Computed values

Formula & Symmetry & Theory & Remark & Result \\
\hline
Mg2Zn4Ga5 & Immm & r²SCAN & - & nearest-neighbour Ga–Ga distance 2.53 angstrom; nearest-neighbour Zn–Zn distance 2.63 angstrom; Zn–Ga nearest-neighbor distance 2.67 angstrom; Mg–Zn nearest-neighbor distance 2.74 angstrom \\
RhRuZrSc & P4mm & r²SCAN & - & modulus of the zirconium nuclear quadrupole coupling e²Qq/h 4.59 MHz; highest-frequency Zr NQR line 1.38 MHz; EFG V_zz (Ru) 1.43 ×10²¹ V/m²; electric field gradient asymmetry η at the ruthenium nucleus 0.00; modulus of the ruthenium nuclear quadrupole coupling e²Qq/h 15.9 MHz; highest-frequency Ru NQR line 4.76 MHz \\
Pt2RuY3 & P4/mmm & r²SCAN & - & mean Y Bader volume 14.3 Å³; mean Ru Bader volume 25.7 Å³; mean Pt Bader volume 27.3 Å³ \\
CdBa2O2I2 & C2/m & r²SCAN+rVV10 & - & m_e* 0.42 m0 \\
Al2CaTeO6 & C2/c & r²SCAN & - & electron mass parallel to the b-axis 1.7 m0; conduction-band effective mass at 8° from the c axis 1.9 m0; electron effective mass at 8° from the normal to the bc plane 14 m0 \\
TcAgCl4 & P-1 & r²SCAN+rVV10 & - & m_dh* 7.6 m0; 300 K effective density of valence-band states N_V 5.3e+20 cm^-3; energy separation to the next valence band of the same spin 0.00 eV \\
AuPd4Nb & C2/m & r²SCAN & - & C11 294 GPa; C12 161 GPa; C13 134 GPa; C22 299 GPa; C23 136 GPa; C33 327 GPa \\
Zn6Au5Ru & Cmmm & r²SCAN & - & color coordinate L* 80; a* value 4; CIELAB b* (+ yellow, − blue) 1; CIELAB chroma C* 4 \\
Be3N2 & Ia-3 & r²SCAN shifted to the HSE06 gap & - & n_∞ 2.04; high-frequency relative permittivity 4.15; optical constant n at 589 nm 2.06; reciprocal dispersive power 59; photon energy at which the direct absorption coefficient reaches 1 μm⁻¹ 6.27 eV; calculated blueshift of the absorption onset from the bandgap 1.70 eV \\
Fe2BaF7 & P-1 & r²SCAN+U & - & shear modulus of elasticity 26.7 GPa; elastic modulus 69.7 GPa; negative ratio of transverse to axial strain 0.31; calculated density 4.71 g/cc; bulk modulus 59.9 GPa; A^U 0.61 \\
In2AuSr2 & Amm2 & r²SCAN & - & volume-specific absorption cross-section σ_abs/V of a small sphere in H₂O (400–700 nm) 27 μm²/μm³; volume-specific absorption cross-section σ_abs/V of a small sphere in H₂O (700–1350 nm) 6.9 μm²/μm³ \\
Ta6V5Ru & Immm & r²SCAN & - & mean atomic volume 15.8 A^3/atom \\
YBa3Se4 & Cmmm & r²SCAN+rVV10 & - & ρλ along the worst axis 38.8 ×10⁻¹⁶ Ω m² \\
SnCdTeO6 & P321 & r²SCAN & - & average QTAIM charge of Cd 1.43 e; average QTAIM charge of Sn 2.61 e; average QTAIM charge of Te 3.45 e; average QTAIM charge of O -1.25 e \\
Zn2PdLa & Cmcm & r²SCAN & - & modulus of the palladium nuclear quadrupole coupling e²Qq/h 276 MHz; highest-frequency Pd NQR line 82.5 MHz; EFG V_zz (Zn) -1.64 ×10²¹ V/m²; electric field gradient asymmetry η at the zinc nucleus 0.74; modulus of the zinc nuclear quadrupole coupling e²Qq/h 4.83 MHz; highest-frequency Zn NQR line 1.33 MHz \\
Bi3AgO6 & Cmc21 & r²SCAN & - & number of electrons in occupied 2p states per O atom 5.0; occupied O 2p band center relative to the Fermi level -3.19 eV \\
Cs2HgI2F2 & I4/mmm & r²SCAN+rVV10 & - & hole effective mass in the ab plane 1.8 m0; hole effective mass along the c axis 20 m0 \\
NiIr3 & Pmmm & r²SCAN & - & relative change in magnetic moment per unit volumetric strain, (dM/M)/(dV/V) 10.1; bulk modulus 328 GPa \\
AgMg4 & R-3m & r²SCAN & - & electronic DOS at the Fermi energy 0.39 per eV per atom \\
In3GeO6 & Cmc21 & r²SCAN & - & color coordinate L* 15; a* value 15; CIELAB b* (+ yellow, − blue) -18; CIELAB chroma C* 23 \\
ScBi2K3Te6 & C2/m & r²SCAN+rVV10 & - & energy above the convex hull 3 meV atom⁻¹; cohesive energy 3.24 eV per atom; calculated density 5.33 g/cc; formation energy with SOC -0.931 eV per atom \\
Ag2EuKTe4 & P4mm & r²SCAN+rVV10 & - & Ag–Te nearest-neighbor distance 2.82 angstrom; nearest-neighbour Te–Te distance 3.15 angstrom; Eu–Te nearest-neighbor distance 3.31 angstrom; K–Te nearest-neighbor distance 3.47 angstrom \\
Nb2HfGe2 & P4/mbm & r²SCAN & - & density of states at the Fermi level with spin-orbit coupling 0.23 per eV per atom \\
NiSiF6 & R-3 & r²SCAN+U & - & T_CW -0.45 K \\
PrMgNi4 & F-43m & r²SCAN & 4f moments left out & relative change in magnetic moment per unit volumetric strain, (dM/M)/(dV/V) 2.58; bulk modulus 123 GPa \\
CoTl3Rb3F8 & R-3m & r²SCAN+U & - & m_e* 2.10 m0 \\
Mn2Rb3H9 & R-3c & r²SCAN & - & hole effective mass in the ab plane 12 m0; hole effective mass along the c axis 9.4 m0 \\
PdMn3O8 & R-3m & r²SCAN+U+rVV10 & - & mean Mn spin moment together with the spin it induces in its surroundings 3 μB \\
PbHoCuSe3 & Pnma & r²SCAN & - & density of states effective mass for electrons 2.6 m0; effective density of states in the conduction band at room temperature 1e+20 cm^-3; energy separation to the next conduction band 0.00 eV; m_h* 0.94 m0; m_dh* 1.2 m0; 300 K effective density of valence-band states N_V 3.1e+19 cm^-3 \\
MgCr2O9P2 & Pnma & r²SCAN+U & - & average QTAIM charge of Mg 1.80 e; average QTAIM charge of Cr 1.94 e; average QTAIM charge of P 3.89 e; average QTAIM charge of O -1.49 e \\
CrSr2O5 & C2/m & r²SCAN & - & mean atomic volume 16.1 A^3/atom \\
CdPbTl4O8 & R3m & r²SCAN & - & wavelength of the reflectance dip 650 nm; reflectance at the dip 6 % \\